Simulation summary

PBEsol run on RuPd [C2/m] finished: mean distance from Ru to its 12 nearest neighbours = 2.695 Å, mean distance from Pd to its 12 nearest neighbours = 2.708 Å
PBE run on Os3Ru [Imm2] finished: mean distance from Ru to its 12 nearest neighbours = 2.716 Å